Calculated properties

r2SCAN+rVV10 with HSE06 band edges predicts that Pm-3m CsCl(110) on C2/m Ga2O3(100) has a ΔEv (CsCl relative to Ga2O3) of 0.359 eV and a ΔEc (CsCl relative to Ga2O3) of 2.78 eV. r2SCAN+rVV10 with HSE06 band edges predicts that the CdTe(110)/MoO3(100) interface has a ΔEv (CdTe relative to MoO3) of 3.00 eV and a ΔEc (CdTe relative to MoO3) of 1.09 eV. r2SCAN+rVV10 with HSE06 band edges predicts that the Ca3GeO(121)/CaF2(110) interface has a ΔEv (Ca3GeO relative to CaF2) of 7.79 eV and a ΔEc (Ca3GeO relative to CaF2) of -1.09 eV. r2SCAN+rVV10 with HSE06 band edges gives F-43m ZnS(110) on P4/nmm Bi2OS2(001) a ΔEv (ZnS relative to Bi2OS2) of -0.840 eV and a ΔEc (ZnS relative to Bi2OS2) of 1.62 eV. r2SCAN+rVV10 with HSE06 band edges predicts that the SnO(001)/As2Te3(001) interface has a ΔEv (SnO relative to As2Te3) of 0.302 eV and a ΔEc (SnO relative to As2Te3) of -0.121 eV. r2SCAN+rVV10 with HSE06 band edges predicts that the cubic GaN(110)/BaF2(110) interface, lattice match 2 has a ΔEv (GaN relative to BaF2) of 3.68 eV and a ΔEc (GaN relative to BaF2) of -2.15 eV. r2SCAN+rVV10 with HSE06 band edges gives the Cs2HgO2(110)/CuGaS2(101) interface a ΔEv (Cs2HgO2 relative to CuGaS2) of -1.18 eV and a ΔEc (Cs2HgO2 relative to CuGaS2) of 0.0399 eV. r2SCAN+rVV10 with HSE06 band edges predicts that the TbVO4(100)/hexagonal MoTe2(0001) interface (remark: 4f levels left out) has a ΔEv (TbVO4 relative to MoTe2) of -3.34 eV and a ΔEc (TbVO4 relative to MoTe2) of -0.0924 eV. r2SCAN+rVV10 with HSE06 band edges predicts that the LaGaO3(001)/SrTiO3(110) interface, lattice match 2 has a ΔEv (LaGaO3 relative to SrTiO3) of -0.119 eV and a ΔEc (LaGaO3 relative to SrTiO3) of 2.05 eV. r2SCAN+rVV10 with HSE06 band edges predicts that F-43m ZnSe(110) on P4/nmm LaOF(100) has a ΔEv (ZnSe relative to LaOF) of 2.09 eV and a ΔEc (ZnSe relative to LaOF) of -1.96 eV. r2SCAN+rVV10 with HSE06 band edges predicts that R-3m CaGa2As2(11-20) on Immm CsS(011), fit 2 has a ΔEv (CaGa2As2 relative to CsS) of 2.38 eV and a ΔEc (CaGa2As2 relative to CsS) of 0.0815 eV. r2SCAN+rVV10 with HSE06 band edges gives Pnma Sb2Se3(100) on I4/mmm Sr2TiO4(001) a ΔEv (Sb2Se3 relative to Sr2TiO4) of -0.0550 eV and a ΔEc (Sb2Se3 relative to Sr2TiO4) of -2.25 eV.